Calculated properties

1. bare Mo(110), surface Mo atom (bonded to 10 Mo, and to C of the adsorbate; level with the adsorbate-free surface's top heavy atom; one of 2 alike) beside intact adsorbed NiCp2, coverage 0.89 per nm²: r²SCAN ΔSCF on r²SCAN+rVV10 geometries (remark: its lab check passed, but had no case like this; partly dissociated, with a bond stretched by over 18%; at best metastable, as a reacted form is lower) core-level Mo 3d5/2 binding energy (from the Fermi level, calibrated to one measured line) 227.71 eV, core-level Mo 3d5/2 binding-energy shift (relative to the substrate's own line) -0.18 eV, initial-state part of the Mo 3d5/2 shift (relative to the substrate's own line) -0.10 eV, final-state (screening) part of the Mo 3d5/2 shift (relative to the substrate's own line) -0.08 eV